Calculated properties

| formula | space group | system | theory | remark | result |
|---|---|---|---|---|---|
| monoclinic YSc4In3N8 | Pm | neutral vacant Sc site (site 3 of 4), 32-atom cell | PBEsol | doubtful: the moment doesn't fit the electron count, so bands are partly filled on this k-mesh | net spin magnetic moment per cell 1.135 μ_B; maximum spin magnetic moment on a single atom 0.196 μ_B |
| trigonal Pb3TiSn2O9 | P3m1 | substitutional In impurity at the Pb site (site 3 of 3), 1 in 6 | TASK | doubtful | net spin magnetic moment per cell 1 μ_B; maximum spin magnetic moment on a single atom 0.469 μ_B |
| cubic ordered Mg0.75Zn0.25O | P-43m | substitutional P impurity at the O site, 1 in 16 | PBEsol+SOC | - | net spin magnetic moment per cell 0.999 μ_B; maximum spin magnetic moment on a single atom 0.305 μ_B; largest single-atom μ_orb (magnitude) 0.057 μ_B |
| CaGeP2O8 | C2/c | neutral P interstitial, 48-atom cell | optB86b-vdW | - | net spin magnetic moment per cell 1 μ_B; maximum spin magnetic moment on a single atom 0.385 μ_B |
| trigonal ordered Cs0.5Rb0.5CdP | P-3m1 | neutral Cd-on-P antisite, 24-atom cell | mBEEF | doubtful: the moment doesn't fit the electron count, so bands are partly filled on this k-mesh | net spin magnetic moment per cell 1.111 μ_B; maximum spin magnetic moment on a single atom 0.071 μ_B |
| akimotoite (MgSiO3) | R-3 | substitutional Fe impurity at the Si site, 7.14% Fe | HLE16 | - | net spin magnetic moment per cell 4.001 μ_B; maximum spin magnetic moment on a single atom 3.614 μ_B |
| wolframite-type ScTaO4 | P2/c | substitutional Lu impurity at the Ta site, 1 in 4 | r2SCAN | - | net spin magnetic moment per cell 2 μ_B; maximum spin magnetic moment on a single atom 0.612 μ_B |
| pyrochlore In2Ge2O7 | - | substitutional Rh impurity at the In site, 1 in 8 | r2SCAN+rVV10 | - | net spin magnetic moment per cell 2 μ_B; maximum spin magnetic moment on a single atom 1.312 μ_B |
| monoclinic Tl2CO3 | C2/m | neutral vacant Tl site (4-fold site), 36-atom cell | mTASK | - | net spin magnetic moment per cell 0.999 μ_B; maximum spin magnetic moment on a single atom 0.325 μ_B |
| rhombohedral Ca3Sb2S4Te2 | R-3m | substitutional As impurity at the S site (next to 3 Ca and 3 Sb), 1 in 16 | LDA | doubtful: the moment doesn't fit the electron count, so bands are partly filled on this k-mesh | net spin magnetic moment per cell 0.867 μ_B; maximum spin magnetic moment on a single atom 0.106 μ_B |
| tetragonal BaCe2ZnS5 | I4/mcm | substitutional P impurity at the S site (4-fold site), 1 in 20 | PBEsol+SOC | doubtful: the moment doesn't fit the electron count, so bands are partly filled on this k-mesh | net spin magnetic moment per cell 6.636 μ_B; maximum spin magnetic moment on a single atom 0.829 μ_B; largest single-atom μ_orb (magnitude) 0.753 μ_B |
| orthorhombic Zn2VO4 | Imma | substitutional Cu impurity at the Zn site (6-fold site), 1 in 8 | r2SCAN+D3(BJ) | doubtful | net spin magnetic moment per cell 3 μ_B; maximum spin magnetic moment on a single atom 0.859 μ_B |
| monoclinic Li2MoOF5 | Cm | neutral vacant F site (site 2 of 3), 27-atom cell | LDA | - | net spin magnetic moment per cell 4 μ_B; maximum spin magnetic moment on a single atom 1.611 μ_B |
| trigonal Ta6NbVC4 | P3m1 | neutral vacant C site (site 2 of 4), 48-atom cell | r2SCAN | doubtful: the moment doesn't fit the electron count, so bands are partly filled on this k-mesh | net spin magnetic moment per cell 1.521 μ_B; maximum spin magnetic moment on a single atom 0.578 μ_B |
| monoclinic TiCu3O4 | P2/m | neutral vacant Cu site (site 3 of 3), 32-atom cell | r2SCAN | - | net spin magnetic moment per cell 2.929 μ_B; maximum spin magnetic moment on a single atom 0.732 μ_B |
| trigonal ordered ZnS0.25Se0.75 | P3m1 | neutral Cu at an interstitial site, 32-atom cell | v2-sregTM | doubtful: the moment doesn't fit the electron count, so bands are partly filled on this k-mesh | net spin magnetic moment per cell 0.660 μ_B; maximum spin magnetic moment on a single atom 0.118 μ_B |
| lithium niobate-type MgTiO3 | - | substitutional Cd impurity at the Ti site, 1 in 8 | PBEsol | - | net spin magnetic moment per cell 1.999 μ_B; maximum spin magnetic moment on a single atom 0.241 μ_B; median optical transition energy 0.903 eV |
| rhombohedral BaCo2P2O8 | R-3 | neutral P-on-Co antisite, 52-atom cell | GAM | - | net spin magnetic moment per cell 20 μ_B; maximum spin magnetic moment on a single atom 2.550 μ_B |
| HP3-SiS2 | - | substitutional Bi impurity at the Si site, 1 in 16 | vdW-DF-cx | - | net spin magnetic moment per cell 1 μ_B; maximum spin magnetic moment on a single atom 0.182 μ_B |
| orthorhombic Rb4AuBr3 | Cmmm | neutral vacant Br site (site 1 of 2), 32-atom cell | r2SCAN | - | net spin magnetic moment per cell 1 μ_B; maximum spin magnetic moment on a single atom 0.023 μ_B |
| tetragonal SrCuSeF | P4/nmm | substitutional Sb impurity at the Se site, 1 in 8 | DD-r2SCANH | doubtful | net spin magnetic moment per cell 1 μ_B |
| orthorhombic B4N3P | Amm2 | neutral vacant P site, 64-atom cell | LDA | doubtful: the moment doesn't fit the electron count, so bands are partly filled on this k-mesh | net spin magnetic moment per cell 0.891 μ_B; maximum spin magnetic moment on a single atom 0.125 μ_B |
| BaBiO3 | R3 | neutral Ba vacancy (site 2 of 2), 30-atom cell | r2SCAN | doubtful | net spin magnetic moment per cell 0.250 μ_B; maximum spin magnetic moment on a single atom 0.037 μ_B |
| NaInSi2O6 pyroxene | - | substitutional B impurity at the Si site, 1 in 8 | r2SCAN+rVV10 | - | net spin magnetic moment per cell 1 μ_B; maximum spin magnetic moment on a single atom 0.595 μ_B |